DFT results

Q: What does HSE06+D3 give for sulfur (space group P3_221) (under biaxial strain of +1.5% in the (11-20) plane)?
A: The (11-20) out-of-plane strain is -0.756 %.